Calculated properties

Calculations on the initial uptake of tricarbonyl(trimethylenemethane)ruthenium after the inhibitor aniline (100 Pa; a layer with a one-molecule gap in each cell wherever it stays) on Cu₂O(100) model of Cu native oxide with 5.6 bridging OH nm⁻² compared with amorphous SiO₂ with 4.1 OH nm⁻² (precursor at 10 Pa) with transition-state theory on rev-vdW-DF2//r2SCAN+rVV10 (no better than guessing on published processes) (remark: this method missed its lab check on sticking probabilities; first steps on ideal surfaces, not a film's selectivity; one patch of a glass that a learned potential made; the limits are for a further step that takes 1 s or no time; the reference surface relaxed to a lower form; the slab has a lower form; this approach missed its lab check on selectivity; uptake on oxidised Cu is rough) yield a lower limit of log10 of the uptake rate on oxidised Cu over that on SiO2 (250 °C) of -11.8, a lower limit of log10 of the uptake rate on oxidised Cu over that on SiO2 (350 °C) of -9.9, a upper limit of log10 of the uptake rate on oxidised Cu over that on SiO2 (250 °C) of -9.5 and a upper limit of log10 of the uptake rate on oxidised Cu over that on SiO2 (350 °C) of -5.8.
Calculations on carborundum (SiC) (P6₃mc) (4H polytype, in compression along [2-1-10], other stresses relaxed) with r2SCAN (remark: past the first instability in r2SCAN) yield a transverse strain (perpendicular to the load and to [0001], at 18% compressive strain) of 3.1 %, a transverse strain (perpendicular to the load and to [0001], at 20% compressive strain) of 4.1 %, a transverse strain (perpendicular to the load and to [0001], at 21% compressive strain) of 4.8 % and a transverse strain (perpendicular to the load and to [0001], at 22% compressive strain) of 5.3 %.
Calculations on an O atom (bonded to C, and to Hf of the surface) of intact adsorbed benzaldehyde on hydroxylated m-HfO₂(1̄11) with terminal and bridging OH coverages of 2.3 and 2.3 nm⁻² (coverage 0.76 per nm²) with PBEsol ΔSCF on r2SCAN+rVV10 geometries (remark: its lab check passed, but had no case like this) yield a core-level O 1s binding energy (from the vacuum level of the adsorbate-free surface, calibrated to one measured line) of 537.98 eV and a core-level O 1s binding-energy shift (relative to the substrate's own line) of 2.63 eV.
With r2SCAN, we obtain for a Zn atom (bonded to 4 O; 3.40 Å from the defect) at an O vacancy (charge +2; the missing O was bonded to 1 In, 1 Ga and 1 Zn; nearest metals In at 2.6 Å, Zn at 2.9 Å and Zn at 3.4 Å) in low-density amorphous InGaZnO₄ (5.24 g/cm³) (remark: such values missed their lab check; a learned potential made the glass; includes a lasting rearrangement of the glass) a quadrupole coupling C_Q of ⁶⁷Zn of -19.1 MHz and a field-gradient asymmetry η of 0.31.
With HSE06+rVV10 on r2SCAN+rVV10 geometries, we obtain for single Ni atom on freestanding 1H-WSe₂ monolayer with an Se divacancy formed by removing the top and bottom Se atoms of one column (where it lands, in a periodic sheet of 79 atoms) a highest filled level relative to the vacuum (on the atom's side) of -5.48 eV and a lowest empty level relative to the vacuum (on the atom's side) of -3.76 eV.
Calculations on a free pair of neutral beryllium and gallium atoms (lowest electronic state found, spin-unrestricted) with scalar-relativistic r2SCAN yield a net number of unpaired spins (0.1 Å apart) of 1, a net number of unpaired spins (0.125 Å apart) of 1, a net number of unpaired spins (0.15 Å apart) of 1, a net number of unpaired spins (0.2 Å apart) of 1, a net number of unpaired spins (0.25 Å apart) of 1 and a net number of unpaired spins (0.3 Å apart) of 1.
With r2SCAN on r2SCAN+rVV10 geometries, we obtain for a surface Ru atom (bonded to 9 Ru, and to C of the adsorbate; level with the adsorbate-free surface's top heavy atom; one of 3 alike) beside the adsorbed product of the step OMe* → O* + CH3* (earlier: OMe is adsorbed alone) on pristine ruthenium (0001) substrate (coverage 0.99 per nm²) (remark: the product may have lower forms) a Bader charge of Ru (ground state) of 0.07 e, a Bader charge of Ru (with the core hole, counting its charge) of -0.21 e and a range of the initial-state Ru 3d5/2 shifts over the like atoms (highest less lowest) of 0.09 eV.
With LAK, we obtain for Sc3MgRu2 (P4/mmm) (remark: not checked against measurements) a Fermi surface area summed over both spins of 24.0 Å⁻², a mean Fermi velocity of 5.46 ×10⁵ m/s and a density of states at the Fermi level of 0.561 states/(eV atom).
Calculations on the reaction of OH⁻ with the cyclic SiF₂O(SiH₂O) cluster in water (strained SiO₂ model, breaking the Si–O bond of SiF₂-O) (3 further explicit waters, etchant at 1 mol/L, associative path) with DLPNO-CCSD(T)/CBS//B3LYP-D4 plus ωB97M-V/SMD solvation (remark: this method missed its lab check; rough, as its top isn't a saddle) yield a Gibbs energy barrier at 25 °C (largest rise from the reactants or any minimum reached first) of 37.8 kJ/mol and a log10 of the Eyring rate per bond in s⁻¹ (25 °C, 1 mol/L of etchant) of 6.2.
With r2SCAN+rVV10, we obtain for the reaction P=O + HF → P(F)-OH of one molecule with one P=O bond in phosphosilicate glass (PSG) with P:Si = 1:8 (Si₃₂P₄O₇₄ model) (at one 1.46 Å bond picked for a low transition state, with the attacked P bonded to 4 O, and the double bond's O to 1 P, before the molecule comes) (remark: the glass is a bond-switching model) a Bader charge of the attacked P of 3.77 e and a Bader charge of the double bond's O of -1.48 e.
Calculations on the gas-phase reaction Si(OEt)4 → Si(OH)(OEt)3 + C2H4 with r2SCAN-D4//PBE0-D3(BJ) (remark: not checked against measurements) yield a reaction enthalpy at 298 K of 63.0 kJ/mol.
With PBEsol, we obtain for a free-standing 1.4 nm thick (111) film of Co (Fm-3m) (7 atomic layers) a density of states at the Fermi level of 1.42 states/(eV atom).
Calculations on the reaction [C2H3O2]* + MoO2Cl2 → Cl* + [C2H3O2]MoO2Cl* at a full inhibitor layer of acetic acid (bound by AcOH + OH* → C2H3O2* + H2O; 3.9 per nm²) on a-Ta₂O₅ with a surface OH coverage of 4.7 per nm² (1.27 nm² cell, gas at 10 Pa) with transition-state theory on rev-vdW-DF2//r2SCAN+rVV10 (remark: not checked against measurements; a lower path may exist; from a constrained structure, not a true saddle; in the adsorbed product the ligand only bridges to the surface; one patch of a glass that a learned potential made; the reference layer relaxed to a lower form; the slab has a lower form; the top may be a constrained point on the way into the layer; with estimated vibrations) yield a log10 of the reverse rate constant in s⁻¹ (400 °C) of 12.8.
With B3LYP-D4/C-PCM with no outer waters, we obtain for [HfF(OH)(H₂O)₅]²⁺ in aqueous solution (distorted pentagonal bipyramidal, singlet) a O-H bond length of the most positive H of 0.972 Å, a zero-point energy of 359.1 kJ/mol and a coordination number of Hf of 7.
Calculations on fragmentation of a free SeI molecule into the Se⁻ anion and atomic iodine upon electron capture with CCSD(T)//ωB97X-D3(BJ) (remark: not checked against measurements) yield a thermochemical threshold energy at 0 K of -0.07 eV.
With rev-vdW-DF2//r2SCAN+rVV10, we obtain for the removal of one surface atom as TiO2(g) on initially clean TiN(100) after O-for-N substitution at 5.6 nm⁻² (0.71 nm² cell) (remark: not checked against measurements; an upper bound) a removal energy (at the easiest site found, with any ligands taken from the surface) of 10.20 eV.
Calculations on hydrolysis of the Al–N bond in the AlN cluster model Al(OH)₂(H₂O)-NHAl(OH)₂(H₂O) by H2O in aqueous solution (3 further explicit waters, in pure water, hydrolysis) with ωB97M-V/SMD//B3LYP-D4 (remark: this method missed its lab check; the metal has fewer neighbors than in many solids, so may react far more easily than its film; the metal may hold too few waters; ωB97M-V's barriers on metals are below measured ones; forms with a further bridge, which can be much lower, were left out) yield a Gibbs energy barrier at 25 °C (largest rise from the reactants or any minimum reached first) of 61.4 kJ/mol and a log10 of the Eyring rate per bond in s⁻¹ (25 °C, in pure water) of 2.0.
Calculations on substitutional Zn next to a F interstitial in diamond cubic elemental silicon (charge +1, spin 1, about Cs symmetry, nucleus: Si with 4 Si at 2.34 to 2.36 Å, 6.81 Å from the atom with the most spin, mean of 2 alike) with HSE06 (remark: the ground state is unsure; not fully relaxed; sensitive to the k-mesh; the isotropic part lacks core polarization) yield a principal ²⁹Si hyperfine value (smallest in size) of -3.52 MHz, a principal ²⁹Si hyperfine value (middle in size) of -3.84 MHz and a principal ²⁹Si hyperfine value (largest in size) of -12.1 MHz.
Calculations on gaseous CrS2 (name: chromium disulfide) with r2SCAN-D4//ωB97X-D3(BJ) (remark: not checked against measurements) yield a vertical ionization energy of 8.81 eV, an adiabatic ionization energy (the cation is rearranged) of 7.19 eV and an anion vertical detachment energy of 3.68 eV.
With r2SCAN on r2SCAN+rVV10 geometries, we obtain for a C atom (in CH3; bonded to 3 H, and to Si of the surface) of reacted AlMe2Cl (split into CH3Al (on N), CH3 (on Si) and Cl (on Si)) on clean β-Si₃N₄(101̄0) slab (coverage 0.76 per nm²) (remark: other products may be lower) a Bader charge of C (ground state) of -0.81 e, a Bader charge of C (with the core hole, counting its charge) of -1.44 e and an adsorbate's gain of Bader electrons with the core hole (which overstates the charge transfer) of 0.22.
Calculations on a parallel bilayer of SnS2 on H-MoTe2 sliding from AbA BcA to AbA CaB stacking (sites lettered from the bottom, anions in capitals, strained to a common lattice) with optB86b-vdW (remark: not checked against measurements; rough, as the gap is nearly or fully closed) yield a change in the electrostatic potential step (vacuum above minus below) of 87.5 mV and a switchable 2D polarization (half the magnitude of the change in the vertical dipole per area) of 0.388 pC/m.
Calculations on the gas-phase DEA reaction SnHI₃ + e⁻ → SnI₃ + H⁻ with CCSD(T)//ωB97X-D3(BJ) (remark: not checked against measurements) yield a thermochemical threshold energy at 0 K of 1.98 eV.
Calculations on La_Hf in the TiN(001)–m-HfO₂(010)–TiN(001) capacitor stack with 7.5 surplus O per nm² (3.0 Å from the electrode's outer plane at interface 1, in the monoclinic HfO2, at a site bonded to 7 O, 9.4×10¹³ per cm²) with PBEsol (remark: one site in one model; includes another atom's leaving its site) yield a number of Bader electrons that the electrode gains from the defect of -0.61 and a Bader charge of the La atom of 2.08 e.
With PBE0-D3(BJ)//ωB97X-D3(BJ), we obtain for the gas-phase dissociative ionization e⁻ + PCl2(OSiMe3) → PCl(OSiMe3) + Cl⁺ + 2 e⁻ (remark: not checked against measurements) a thermochemical threshold energy at 0 K of 16.47 eV.
Calculations on gaseous MoF4(NH2)⁻ (triplet, anion of: amidotetrafluoromolybdenum) with ωB97X-D3(BJ) yield a Hirshfeld charge on the Mo atom of 0.69 e, a least positive Hirshfeld charge on one F atom of -0.42 e, a most positive Hirshfeld charge on one F atom of -0.34 e, a Hirshfeld charge on the amido ligand of -0.18 e, a Hirshfeld spin population on the Mo atom of 1.67 and a lowest Hirshfeld spin population on one F atom of 0.05.
Calculations on the gas-phase abstraction pathway from SiH(CH₃)₃ + OH to SiH(CH₂)(CH₃)₂ + H₂O with transition-state theory with Eckart tunneling on PBE0-D3(BJ)//ωB97X-D3(BJ) yield a log10 of the rate constant in cm³ molecule⁻¹ s⁻¹ (100 °C, high-pressure limit) of -10.9, a log10 of the rate constant in cm³ molecule⁻¹ s⁻¹ (200 °C, high-pressure limit) of -11.2, a log10 of the rate constant in cm³ molecule⁻¹ s⁻¹ (300 °C, high-pressure limit) of -11.4 and a log10 of the rate constant in cm³ molecule⁻¹ s⁻¹ (400 °C, high-pressure limit) of -11.5.
With HSE06 ΔSCF on r2SCAN+rVV10 geometries, we obtain for a Ti atom (in C6H18N3Ti; bonded to 3 N, and to O of the surface) of the adsorbed product of the step O-H* + Ti(NMe2)4 → O-Ti(NMe2)3* + HNMe2 on hydroxylated anatase TiO2(001), with 4.7 terminal OH per nm² (coverage 0.78 per nm²) (remark: its lab check passed, but had no case like this; the real surface's full reconstruction is left out; the product may have lower forms; less sure for a transition metal in a compound) a core-level Ti 2p3/2 binding-energy shift (relative to the substrate's own line) of -2.85 eV.
With HSE06, we obtain for one added water molecule (whole or as two hydroxyls) in amorphous In-Zn oxide (In:Zn = 2:1) (at a site beside a void where it rests at charge 0 as two hydroxyls, with O bonded to Zn at 1.99 Å, In at 2.29 Å, In at 2.33 Å, and O bonded to Zn at 1.94 Å, Zn at 2.06 Å, In at 2.37 Å) (remark: a learned potential made the glass; not checked against measurements, and a related check on crystals missed; one site in one model; includes a lasting rearrangement of the glass) an energy as two hydroxyls less that as the whole molecule of -0.84 eV.
Calculations on the gas-phase dissociation IrCp(chd) → Ir(chd) + Cp (chd: 1,3-cyclohexadiene) with r2SCAN-D4//ωB97X-D3(BJ) (remark: not checked against measurements) yield a bond dissociation energy at 0 K of 5.21 eV.
Calculations on a Ga atom (bonded to 4 O at 1.82 to 1.91 Å) (the lower in coupling of 2 such) in amorphous In-Ga-Zn-O (In:Ga:Zn = 1:1:2) (defect-free, quenched sample 1) with r2SCAN (remark: such values missed their lab check; a learned potential made the glass) yield a quadrupole coupling C_Q of ⁷¹Ga of -15.7 MHz and a field-gradient asymmetry η of 0.74.
Calculations on the (311) twin boundary in WSi₂ with the C11b structure with PBEsol (remark: not checked against measurements) yield a grain boundary energy of 2.163 J/m².
Calculations on HCl adsorbed on Al/Sc-terminated Al3Sc(111) with detailed balance with unit sticking on rev-vdW-DF2 (remark: this method missed its lab check on binding energies; some starts fell apart, so it may be short-lived) yield a log10 of the desorption rate constant in s⁻¹ (200 °C) of 10.0, a log10 of the desorption rate constant in s⁻¹ (300 °C) of 10.6 and a log10 of the desorption rate constant in s⁻¹ (400 °C) of 10.9.